DFT results

alpha-AlF3, Ta interstitial defect
functional: HSE
Ta–F nearest-neighbour bond length for charge -1: 1.97 Å
Ta–F nearest-neighbour bond length for charge -2: 2.07 Å